Computed values

Formula, Symmetry, Case, Method, Remark, Result
tetragonal MgHgS2, "I-42d, no. 122", "neutral native S interstitial, supercell size: 40 atoms, reference: pure elements", PET-OMat-S (machine-learned potential), -, defect formation energy 1.2 eV
CoCu2Al3, P3m1, -, PET-OMat-S (machine-learned potential), -, bulk modulus K 117 GPa
orthorhombic Zr2In, "Cmcm, no. 63", -, HSE, -, theoretical electronic band gap 0.0 eV
monoclinic BaCa3Al8, "Cm, no. 8", "In at the Al position (site 2 of 4), 1 in every 24 substituted", SG4, doubtful: it includes the strain energy of another functional's geometry, substitution energy E_sub 0.0 eV
tetragonal NaAgAl2Se4, "I-4, no. 82", -, LDA, -, theoretical electronic band gap 1.5 eV
tetragonal ZnCP2, "I-42d, no. 122", -, PET-OMAD-S (machine-learned potential), -, formation enthalpy 0.6 eV/atom
orthorhombic Ca3Mg2In3, "Immm, no. 71", "(010) slab, 9.8 Å thick film", r²SCAN+D3(BJ)-ATM, -, vacuum work function 3.2 eV
TlCO2H, Pnna, "(001) surface, 8.7 Å film", HISS+SOC, -, theoretical electronic band gap 4.4 eV